DFT results

At the transition-state theory on HSE06-D3(BJ)//r²SCAN+rVV10 with a ωB97M-V cluster correction level, the reaction SiH3(g) + Cl* → SiH3Cl(g) (abstraction by a radical) at a surface Ge atom on Cl-passivated Ge(111) (A = 1.25 nm² per surface cell) (remark: r2SCAN+rVV10 missed its lab check on barriers) shows a common logarithm of the barrier-crossing frequency per free site, in s⁻¹, from the gas at 1 Torr and 300 °C of 3.2, a common logarithm of the barrier-crossing frequency per free site, in s⁻¹, from the gas at 1 Torr and 400 °C of 3.4, a common logarithm of the barrier-crossing frequency per free site, in s⁻¹, from the gas at 1 Torr and 500 °C of 3.6 and a log₁₀ of the first-order rate constant for reaction from the adsorbed state, in s⁻¹, at 300 °C of 10.6.